{"compound": "one Cu atom on suspended single-layer 1H-TaS₂ with one O substituting for S on the upper side", "method": "rev-vdW-DF2", "remark": "not checked against measurements", "top-to-bottom penetration barrier (Eb) from the as-landed adsorbed state [eV]": 2.43, "bottom-to-top penetration barrier (Eb) from the as-landed adsorbed state [eV]": 2.84}
{"compound": "wurtzite Al₀.₇₅Sc₀.₂₅N:Hf with 6.25% cation-site substitution and 2.08% of cation sites vacant for charge compensation", "system": "zero external stress, single Al₃₂Sc₁₂Hf₃N₄₈ SQS cell, concerted ferroelectric switching via layered hexagonal geometry", "method": "r2SCAN", "remark": "the same calculation in r2SCAN+rVV10 missed its lab check; real films switch at far lower fields", "Ec (intrinsic, max. path slope, forward) [MV/cm]": 14.1, "Ec (intrinsic, max. path slope, backward) [MV/cm]": 13.1}
{"compound": "transformation of H₂O plus Si(OH)₃(CH₂SiH₃) into SiH₃(CH₃) plus Si(OH)₄ under aqueous conditions", "system": "1 M in pure H2O, no dissociation, no explicit solvent waters", "method": "DLPNO-CCSD(T)/CBS//B3LYP-D4 plus ωB97M-V/SMD solvation", "remark": "checked against only a few measurements", "ΔG of reaction (25 °C) [kJ/mol]": -96.1}
{"compound": "h-BN-like bulk AlN (layers kept flat) with 4.17% cation-site Mg and 4.17% anion-site O substitution", "system": "fully relaxed Al₄₆Mg₂N₄₆O₂ supercell, one special quasi-random structure", "method": "LDA", "remark": "the same calculation in HSE06 missed its lab check", "calculated energy gap (counting any defect levels) [eV]": 3.48}
{"compound": "gas-phase ligand-exchange reaction Rh(CH₂CHCH₂)(CO)₂ + BH₃ → RhH(CO)₂ + BH₂CH₂CHCH₂", "method": "PBE0-D3(BJ)//ωB97X-D3(BJ)", "remark": "not checked against measurements", "TS enthalpy at 298 K relative to separated reactants (singlet pathway, step 1 of 2) [kJ/mol]": -21.0}
{"compound": "clean p(2×2)-reconstructed Si(100) surface with asymmetric (buckled) dimers after uptake of 1.7 F atoms/nm²", "system": "reaction HF(g) → F(surface) + 1/2 H2(g), simulation cell with a 1.18 nm² cross-section parallel to the surface", "method": "r2SCAN+rVV10", "remark": "this method missed its lab check on metals", "coverage-averaged reaction energy, 0 → this coverage [eV]": -2.05}
{"compound": "inner-sphere complexation of [Mn(H₂O)₆]²⁺ with F⁻ in water to give [MnF(H₂O)₅]⁺ and H₂O", "method": "PBE0-D3(BJ)/SMD//B3LYP-D4 with no outer waters", "remark": "the same calculation in ωB97M-V/SMD missed its lab check; the method's mean absolute error on like measurements is 8.8 log units", "log10 of the complex formation constant at 25 °C": 14.2}
{"compound": "low-density amorphous InGaZnO₄ (4.75 g/cm³) with an O vacancy", "system": "averaged over 3 sites, each O site surrounded by 1 In + 2 Ga, Fermi level at the conduction band minimum, referenced to ½O₂", "method": "HSE06", "remark": "a learned potential made the glass; not checked against measurements", "E_f (q = +2) [eV]": 4.26}
{"compound": "quartz (silicon dioxide)", "space_group": "P3₂21, no. 154", "system": "complex of a carbon-on-silicon substitution and a nitrogen-on-oxygen substitution, charge 0, C1 symmetry, local vibrational mode: the highest of 4, in a phonon gap", "method": "RPBE at r2SCAN's lattice", "remark": "its lab check passed, but had no case like this", "harmonic vibrational wavenumber [cm⁻¹]": 934}
{"compound": "Si-O bond breaking by HF₂⁻(aq) in SiO₂ modeled as a Si(OH)F₂-OSiH₃ cluster", "system": "6 additional explicit H₂O, etchant at 1 mol L⁻¹, alternative pathway (associative) rather than the lowest found", "method": "ωB97M-V/SMD//B3LYP-D4", "remark": "this method missed its lab check", "free energy of activation ΔG_act (25 °C, max. rise from reactants or any prior minimum) [kJ/mol]": 36.3}
{"compound": "interstitial O in amorphous In-Ga oxide (In:Ga = 1:5)", "system": "at a site where it rests at charge 0 as a peroxide ion, with O bonded to Ga at 1.94 Å, Ga at 1.95 Å, and O bonded to Ga at 1.94 Å", "method": "HISS", "remark": "a learned potential made the glass; not checked against measurements, and a related check on crystals missed; a single hole may be bound too weakly; one site in one model; includes a lasting rearrangement of the glass", "(-1/-2) level's depth below the conduction band minimum [eV]": 2.15, "(-1/-2) level relative to the valence band maximum [eV]": 1.63}
{"compound": "aqueous reaction between HF and Si(CH₂SiH₃)(OH)₂-CH₂SiH₃ (a cluster analogue of SiC or SiCO) that breaks the Si–C linkage", "system": "with 3 extra water molecules treated explicitly, 1 mol L⁻¹ etchant, via a dissociative pathway", "method": "ωB97M-V/C-PCM//B3LYP-D4", "remark": "this method missed its lab check; no saddle was found, so a constrained structure stands in for it", "G(TS3) − G(separated reactants) at 25 °C for forming the Si–F bond with 3 H transfers [kJ/mol]": 132.1}
{"compound": "monoclinic HfO2", "space_group": "P21/c", "system": "C on O's site, on the O site with 4 Hf neighbours at a mean 2.20 Å, net spin 1 μB at charge -1 and 0 μB at charge -2", "method": "r2SCAN", "remark": "one charge is never the lowest (negative U)", "configuration-coordinate difference ΔQ between the q = -1 and q = -2 equilibrium geometries [amu^½ Å]": 2.41, "maximum atomic displacement between charge states -1 and -2 [Å]": 0.10}
{"compound": "a-In–Ga–Zn–O with cation ratio In:Ga:Zn = 1:3:2", "system": "O atom (neighbours Ga at 1.80 Å (which has 4 O), In at 2.05 Å (5 O), Zn at 2.18 Å (5 O); 2.7 Å from the defect) at interstitial H (charge -1; as H on metal; nearest metals Zn at 1.6 Å, Ga at 1.8 Å, Zn at 2.8 Å, Zn at 2.9 Å and Ga at 2.9 Å)", "method": "r2SCAN", "remark": "such values missed their lab check; a learned potential made the glass; usually not the lowest form at this charge", "¹⁷O quadrupole coupling constant (C_Q) [MHz]": 5.24, "electric field gradient asymmetry parameter": 0.54}
{"compound": "Al(C₂H₅)Br₂* dissociation to AlBr₂* + C₂H₅* on Al₃Ta(110)-Al", "method": "harmonic transition-state theory on optB88-vdW//rev-vdW-DF2", "remark": "the same calculation in rev-vdW-DF2 missed its lab check on barriers; the saddle is mainly another motion than the bond's breaking", "log10 of the forward rate constant in s⁻¹ at 200 °C": 5.7, "log10 of the forward rate constant in s⁻¹ at 300 °C": 6.8, "log10 of the forward rate constant in s⁻¹ at 400 °C": 7.6, "common logarithm of the rate constant of the back reaction in s⁻¹ per site, at 300 °C and unit coverages": 10.9, "log10 of the reactive sticking coefficient at 300 °C": 0.0}
{"compound": "HfCl₄* → HfCl₃* + Cl* on Si-terminated HfSi(210) (b < c < a)", "method": "optB88-vdW//rev-vdW-DF2", "remark": "the same calculation in rev-vdW-DF2 missed its lab check", "Ea from the adsorbed reactant [eV]": 0.38, "ETS relative to the gas-phase reactant [eV]": -2.33}
{"compound": "purple gold (AuAl₂)", "space_group": "Fm3̄m, no. 225", "system": "Al_Au–V_Au defect complex", "method": "RPBE", "remark": "not checked against measurements", "Eb for Au vacancy and Al on Au's site (energy cost of separating the pair) [eV]": 0.06}
{"compound": "wurtzite GaN", "space_group": "P63mc", "system": "Zr migration by the vacancy mechanism, path: the lowest for long-range travel, on Ga's site, paired with a vacancy of Ga, charge -2", "method": "r2SCAN", "remark": "a rival form or path lies close; not checked against measurements", "Em(ΔV/V0 = -1.5%, hydrostatic strain) [eV]": 2.729, "Em(ΔV/V0 = +1.5%, hydrostatic strain) [eV]": 2.598, "migration energy at -2% biaxial strain in the (001) plane [eV]": 2.517, "migration energy at +2% biaxial strain in the (001) plane [eV]": 2.707, "lowest migration barrier over all orientations with uniaxial stress along [100] giving -1% strain [eV]": 2.637, "lowest migration barrier over all orientations with uniaxial stress along [100] giving +1% strain [eV]": 2.679}
{"compound": "C", "space_group": "Fd-3m", "system": "Pd on C's site", "method": "G0W0@r2SCAN + r2SCAN relaxation energies", "remark": "less sure for a partly filled d or f shell; an unsure finite-size correction; the host's gap may be too narrow; not converged with the cell's size; not checked against measurements", "(+2/+1) level relative to the valence band maximum [eV]": 1.24}
{"compound": "CNH₂ on Al/Ir-terminated IrAl(110)", "method": "RPBE//rev-vdW-DF2", "remark": "the same calculation in rev-vdW-DF2 missed its lab check", "formation energy referenced to gas-phase CH₄, NH₃ and H₂ [eV]": 1.57}
{"compound": "Si(110) surface with its remaining dangling bonds terminated by H", "system": "reaction Ge2H6(g) → GeH3* + GeH3* (dissociative adsorption) at two bonded surface atoms (bare Ge and bare Ge), cell cross-section 1.25 nm² parallel to the surface", "method": "HSE06-D3(BJ)//r2SCAN+rVV10 with a CCSD(T) cluster correction", "remark": "r2SCAN+rVV10 missed its lab check on barriers; other bonds change too; the product isn't quite the equation's", "ΔE‡_rev [eV]": 1.09}
{"compound": "V₂B₃", "space_group": "Cmcm, no. 63", "method": "RPBE + Boltzmann transport", "remark": "the same calculation in r2SCAN missed its lab check", "a-axis electron mean free path at 295 K, ρλ/ρph [nm]": 7.91, "electron mean free path λ along b at 295 K, from the ρλ product and the phonon-limited resistivity [nm]": 7.70, "c-axis electron mean free path at 295 K, ρλ/ρph [nm]": 7.58, "a-axis electron mean free path at 295 K (current-weighted average) [nm]": 8.75, "current-weighted electron mean free path along the b axis at 295 K [nm]": 8.45, "c-axis electron mean free path at 295 K (current-weighted average) [nm]": 8.48}
{"compound": "Ru(0001), with a full layer of H in fcc hollows", "system": "surface Ru atom (bonded to 2 H and 9 Ru, and to Mo of the adsorbate; 0.7 Å above the adsorbate-free surface's top heavy atom) beside reacted Mo(NMe2)4 (turned into C8H25MoN4 (with H from the slab, on Ru)), coverage 0.99 per nm²", "method": "r2SCAN on r2SCAN+rVV10 geometries", "remark": "other products may be lower", "ground-state partial charge on Ru from Bader analysis [e]": -0.05, "atoms-in-molecules (AIM) charge on Ru with the core vacancy present and its charge counted [e]": -0.33}
{"compound": "OSG (SiCOH) with one methyl group per three Si atoms (modeled as Si₃₀C₁₀O₅₅H₃₀)", "system": "one NO molecule, diffusion bottleneck in a single cell, its center 1.45 Å from the closest atom of the guest-free glass, closest contact d(N–H) = 2.37 Å", "method": "rev-vdW-DF2 on r2SCAN+rVV10 geometries", "remark": "not checked against measurements; the glass is a bond-switching model; the search can miss sites where the gas takes an electron or reacts", "permeation activation energy EP (maximum along the most favorable pathway through the glass, measured from the free gas) [eV]": 0.57}